{"compound": "polar orthorhombic Hf0.5Zr0.5O2 (space group 29) with cation-site Bi at 18.8% and compensating O vacancies on 4.69% of the O sublattice", "system": "stress-free, single Hf13Zr13Bi6O61 special quasirandom structure, lowest-barrier path found without constraints for polarization reversal in 32 formula units", "method": "r²SCAN", "remark": "not checked against measurements", "switching barrier [meV per formula unit]": 42.7}
{"compound": "H2O on AlN(10-10) where each outermost Al holds one OH and each outermost N holds one H", "system": "not dissociated, surface concentration 1.08E14 cm-2", "method": "ωB97M-V//r²SCAN+rVV10", "remark": "not checked against measurements; the surface is metastable, as it has a lower form", "adsorption energy (negative if bound) [eV]": -0.55}
{"compound": "Fe/Mo(110) (single adatom)", "method": "transition-state theory on RPBE with r²SCAN+rVV10's prefactor", "remark": "the same calculation in r2SCAN+rVV10 missed its lab check on barriers", "rate per path of hopping in the easiest direction (25 °C) [s⁻¹]": 400000, "rate per path of hopping in the easiest direction (100 °C) [s⁻¹]": 8.7e+06, "rate per path of hopping in the easiest direction (250 °C) [s⁻¹]": 2.9e+08, "rate per path of hopping in the easiest direction (400 °C) [s⁻¹]": 2e+09}
{"compound": "Si(001)-(2×1):H surface", "system": "band of the antisymmetric B-H stretch of BH2 bonded to two Ge (one mode per cell) at the reacting site after the step BH3(g) + H* → BH2* + H2(g) (at a surface Ge atom next to Ge), cell area 2.4 nm²", "method": "GGA-PBEsol", "remark": "not checked against measurements; the product may have lower forms; rough, from few k-points", "infrared intensity (per cell, summed over both in-plane directions) [km/mol]": 41}
{"compound": "gaseous Si(O)H", "system": "name: hydridooxosilicon", "method": "binary-encounter-Bethe (BEB) theory on Hartree-Fock orbitals with an ωB97M-V threshold", "remark": "not checked against measurements", "total electron-impact ionization cross section at 70 eV [Å²]": 4.89, "total electron-impact ionization cross section at 100 eV [Å²]": 4.77, "total electron-impact ionization cross section at 200 eV [Å²]": 3.81, "total electron-impact ionization cross section at 500 eV [Å²]": 2.25, "total electron-impact ionization cross section at 1000 eV [Å²]": 1.36}
{"compound": "the reaction Si(CH3)(N(C(CH3)(NCH3))(CH3))* → Me-amd* + SiCH3* on Ir(111)", "system": "Me-amd: N,N'-dimethylacetamidinate", "method": "r²SCAN+rVV10//rev-vdW-DF2", "remark": "the same calculation in rev-vdW-DF2 missed its lab check", "activation barrier from the adsorbed reactant [eV]": 0.24}
{"compound": "monoclinic O2Zr", "space_group": "P21/c", "system": "Fe_Zr center, charge 0, spin 2, about C1 symmetry, nucleus: Zr with 7 O at 2.04 to 2.27 Å, 3.15 Å from the atom with the most spin", "method": "PBEsol on HSE06 geometries", "remark": "hardly checked against measurements for such a metal; the ground state is unsure; the isotropic part is numerically unsure by about 3 MHz; the isotropic part lacks core polarization", "isotropic ⁹¹Zr hyperfine coupling a [MHz]": -4.16}
{"compound": "reaction MoO2Br2(g) + 5 SiH2I2(g) → MoSi2(s) + SiBr2(g) + 2 SiO(g) + 5 H2(g) + 10 I(g)", "method": "CCSD(T) with measured sublimation enthalpies and rev-vdW-DF2's formation energy of the solid", "reaction enthalpy at 298 K [eV]": 17.60}
{"compound": "TiSi2(001) (Strukturbericht C54, clean surface)", "system": "surface Ti atom (bonded to 7 Si, and to Ga and C of the adsorbate; level with the adsorbate-free surface's top heavy atom) beside reacted GaMe3 (split into C2H6Ga (on Si and Ti) and CH3 (on Si and Ti)), areal coverage of 0.64 per square nanometer", "method": "PBEsol ΔSCF on r²SCAN+rVV10 geometries", "remark": "its lab check passed, but had no case like this; the thin slab distorts; the surface is metastable, as it has a lower form; its calibration, in a metal, may not carry over; other products may be lower", "core-level Ti 2p3/2 binding energy (from the Fermi level, calibrated to one measured line) [eV]": 453.94}
{"compound": "V_N near the Si4O5N2/Si(001) interface", "system": "interface 1, depth 4.1 Å into a-Si4O5N2, 3 silicon neighbors", "method": "TASK", "remark": "one site in one model; shallow levels aren't counted; the defect moves or rebonds away from this site; includes a wider rearrangement of the stack", "stable charge with the Fermi level at the VBM of Si [e]": 1, "stable charge with the Fermi level at the CBM of Si [e]": 0.00}
{"compound": "gas-phase metathesis Ni(C3H5)(C5H5) + BH3 → NiH(C5H5) + BH2CH2CHCH2", "method": "PW6B95-D3(BJ)//ωB97X-D3(BJ)", "remark": "not checked against measurements", "reaction enthalpy at 298 K [kJ/mol]": 72.5}
{"compound": "amorphous InGaZnO4", "system": "In atom (neighbours O at 2.10, 2.11, 2.24 and 2.42 Å; nearest metal Zn at 2.99 Å; 2.18 Å from the defect) with the most spin in its sphere at an O vacancy (charge +1; the missing O was bonded to 2 In, 1 Ga and 1 Zn; nearest metals Zn at 2.2 Å, In at 2.2 Å, In at 2.4 Å, Ga at 2.8 Å and Zn at 3.2 Å)", "method": "r²SCAN", "remark": "not checked against measurements; a learned potential made the glass; it may ionize in a larger cell; this method's Ga and In couplings were 30 to 70% too small in two measured radicals; the isotropic part lacks core polarization; this form is never the stable one in HSE06", "isotropic ¹¹⁵In hyperfine coupling [MHz]": 3232, "principal ¹¹⁵In hyperfine value (smallest in size) [MHz]": 3172, "principal ¹¹⁵In hyperfine value (middle in size) [MHz]": 3176, "principal ¹¹⁵In hyperfine value (largest in size) [MHz]": 3349}